First-principles data

Calculations on a regular Si-N bond near the nitridated SiO2/4H-SiC interface on either polar face of 4H-SiC (0.3 Å into the amorphous SiO2 from interface 1, the Si face, (0001), of 4H-SiC against nitrided SiO2, total charge 0, reaction: Si-N + NH3 → Si-NH2 + H-N) with HSE06 (remark: one path at one site in one model; more than one step, with one saddle converged; not checked against measurements) yield an ETS relative to neutral site + NH3(g) of 3.35 eV.